DFT results

Co on Ga's site in β-Ga2O3 (C2/m) (charge -1, spin 3/2, on the Ga site with 6 O at a mean 2.00 Å, about Cs symmetry, nucleus: Ga with 6 O at 1.89 to 2.12 Å, 3.02 Å from the atom with the most spin, mean of 2 alike) was studied in DD-PBE0 on HSE06 geometries (remark: the isotropic part lacks core polarization), where its isotropic hf interaction constant a of ⁶⁹Ga equals -4.88 MHz and its dipolar hyperfine coupling T(⁶⁹Ga) (A∥ = A_iso + 2T) equals 0.58 MHz.
A B–vacancy defect pair (B_Ga–V_Ga) in gallium nitride (charge -1, spin 1, about C1 symmetry, nucleus: Ga with 4 N at 1.93 to 2.00 Å, 2.0 Å from the atom with the most spin) was studied in HSE06 (remark: the isotropic part lacks core polarization), where its isotropic hf interaction constant a of ⁶⁹Ga equals -47.6 MHz and its dipolar hyperfine coupling T(⁶⁹Ga) (A∥ = A_iso + 2T) equals 1.50 MHz.